- unsupported (110) nanosheet comprising 2 cationic layers of t-ZrO2 (P42/nmc), hkl for a 3.6 × 3.6 × 5.2 Å cell, adsorbate-free, in-plane cell optimized, symmetry enforced, areas quoted as cleaved: r2SCAN+rVV10 (remark: not checked against measurements; the film left that phase as it relaxed, and what it became depends on the search) mean effective coordination number CN_eff for cation plane 1 from the top surface and its counterpart from the bottom surface 6.9